Simulation summary

Al5Cu2Ir2Ni (space group #38) was studied in PBEsol (remark: without LO-TO splitting), where its highest-frequency Γ mode without LO–TO splitting equals 364 1/cm. Within r2SCAN-L, PV3 (space group #223) (remark: doubtful: the average over energy may be far from the value at the Fermi level itself, and can even change the other way) is found to have a D(E) averaged from about 0.4 eV below to about 0.4 eV above E_F of 0.790 states/eV per atom. Within PBEsol, a neutral Sr-on-Mg antisite (next to 8 Mg, 2 Sr and 2 Zn) in SrMg4Zn (space group Pmma) (24-atom cell) is found to have a D(E) averaged from about 0.4 eV below to about 0.4 eV above E_F of 0.510 states/eV per atom. A neutral bismuth vacancy (V_Bi) (site 1 of 2) in Bi2O6SnSr (space group #146) (supercell of 30 atoms) was studied in DD-RSH-CAM, where its calculated largest energy gap near the Fermi level equals 1.388 eV, its calculated E_LUMO − E_HOMO equals 1.322 eV and its maximum local spin moment equals 0.147 μ_B.